Simulation summary

Within r2SCAN ΔSCF on r2SCAN+rVV10 geometries, an I atom (bonded to Hf, and to Hf of the surface; one of 3 alike) of intact adsorbed HfI4 on surface-hydroxylated m-HfO2(-111) (2.3 OH_t and 2.3 OH_br per nm²) (coverage 0.76 per nm²) (remark: not checked against measurements; at best metastable, as a reacted form is lower; a bond of the surface opens) is found to have an I 3d5/2 XPS chemical shift referenced to the I atom bonded to Hf in the free HfI4 molecule of -1.58 eV, an initial-state I 3d5/2 chemical shift referenced to Hf-bonded I in the free HfI4 molecule of -0.53 eV and a final-state component ΔE_final of the I 3d5/2 shift from I bonded to Hf in HfI4 gas of -1.05 eV.
An I atom (bonded to H, and to Ru of the surface) of intact adsorbed HI on bare Ru(0001) (coverage 0.99 per nm²) was studied in PBEsol ΔSCF on r2SCAN+rVV10 geometries (remark: not checked against measurements; at best metastable, as a reacted form is lower), where its I 3d5/2 BE shift (after adding the work function of the surface without adsorbates, reference: I attached to H in HI vapor) equals -1.75 eV.
An I atom (bonded to Hf; accepting 2 H bonds from O; one of 4 alike) of intact adsorbed HfI4 on hydroxylated (0001) surface of α-Al2O3 with a bridging OH density of 15.3 nm⁻² (coverage 0.73 per nm²) was studied in HSE06 ΔSCF on r2SCAN+rVV10 geometries (remark: not checked against measurements), where its I 3d5/2 XPS chemical shift referenced to the I atom bonded to Hf in the free HfI4 molecule equals -3.50 eV.
Within RPBE ΔSCF on r2SCAN+rVV10 geometries, an I atom (bonded to 2 Ni of the surface; one of 2 alike) of intact adsorbed SiH2I2 on bare NiAl(110) (coverage 1.08 per nm²) (remark: not checked against measurements; partly dissociated, with a bond stretched by over 18%) is found to have an I 3d5/2 BE shift (after adding the work function of the surface without adsorbates, reference: I attached to Si in SiH2I2 vapor) of -1.92 eV.
Within r2SCAN ΔSCF on r2SCAN+rVV10 geometries, an I atom (bonded to Hf; one of 4 alike) of intact adsorbed HfI4 on α-quartz SiO2(0001) with 9.7 geminal silanols per nm² (coverage 0.70 per nm²) (remark: not checked against measurements) is found to have an I 3d5/2 XPS chemical shift referenced to the I atom bonded to Hf in the free HfI4 molecule of -1.13 eV, an initial-state I 3d5/2 chemical shift referenced to Hf-bonded I in the free HfI4 molecule of -0.47 eV and a final-state component ΔE_final of the I 3d5/2 shift from I bonded to Hf in HfI4 gas of -0.66 eV.
An I atom (in H2ISi; bonded to Si) of reacted SiH2I2 (split into H2ISi (on O) and I (on Zn)) on bare non-crystalline InGaZnO4 (coverage 0.86 per nm²) was studied in r2SCAN ΔSCF on r2SCAN+rVV10 geometries (remark: not checked against measurements; one small patch, and a learned potential made the glass; other products may be lower), where its I 3d5/2 XPS chemical shift referenced to the I atom bonded to Si in the free SiH2I2 molecule equals -0.72 eV, its initial-state I 3d5/2 chemical shift referenced to Si-bonded I in the free SiH2I2 molecule equals 0.27 eV and its final-state component ΔE_final of the I 3d5/2 shift from I bonded to Si in SiH2I2 gas equals -0.99 eV.
Within r2SCAN ΔSCF on r2SCAN+rVV10 geometries, an I atom (bonded to Hf; one of 4 alike) of intact adsorbed HfI4 on (0001) surface of 4H-SiC with every top-layer Si atom terminated by a single OH (coverage 1.02 per nm²) (remark: not checked against measurements; an idealized termination) is found to have an I 3d5/2 XPS chemical shift referenced to the I atom bonded to Hf in the free HfI4 molecule of -3.12 eV, an initial-state I 3d5/2 chemical shift referenced to Hf-bonded I in the free HfI4 molecule of -2.06 eV and a final-state component ΔE_final of the I 3d5/2 shift from I bonded to Hf in HfI4 gas of -1.06 eV.
An I atom (bonded to Hf) of intact adsorbed HfI4 on Ir(111), with a quarter layer of O in fcc hollows (2×2) (coverage 0.98 per nm²) was studied in RPBE ΔSCF on r2SCAN+rVV10 geometries (remark: not checked against measurements; partly dissociated, with a bond stretched by over 18%; at best metastable, as a reacted form is lower; a bond of the surface opens), where its I 3d5/2 BE shift (after adding the work function of the surface without adsorbates, reference: I attached to Hf in HfI4 vapor) equals -1.94 eV.
An I atom (no bond to the surface; accepting 3 H bonds from N) of reacted HI (split into I (with no bond to the surface) and H (on N)) on NH2/NH-terminated β-Si3N4(0001) with 6.0 NH2 nm⁻² and 6.0 NH nm⁻² (coverage 0.67 per nm²) was studied in HSE06 ΔSCF on r2SCAN+rVV10 geometries (remark: not checked against measurements; other products may be lower), where its I 3d5/2 XPS chemical shift referenced to the I atom bonded to H in the free HI molecule equals -5.80 eV.
Within r2SCAN ΔSCF on r2SCAN+rVV10 geometries, an I atom (bonded to Si; one of 2 alike) of intact adsorbed SiI4 on clean (110)-oriented RuAl surface (coverage 1.00 per nm²) (remark: not checked against measurements; at best metastable, as a reacted form is lower; a charge-transfer final state, so the main line may lie higher) is found to have an I 3d5/2 BE shift (after adding the work function of the surface without adsorbates, reference: I attached to Si in SiI4 vapor) of -2.73 eV and a final-state component ΔE_final of the I 3d5/2 shift from I bonded to Si in SiI4 gas, after addition of the work function of the surface without adsorbate of -2.07 eV.
Within HSE06 ΔSCF on r2SCAN+rVV10 geometries, an I atom (bonded to Hf, and to Si of the surface; one of 2 alike) of intact adsorbed HfI4 on bare Si(100), with buckled dimers (p(2×2)) (coverage 0.85 per nm²) (remark: not checked against measurements) is found to have an I 3d5/2 XPS chemical shift referenced to the I atom bonded to Hf in the free HfI4 molecule of -1.03 eV.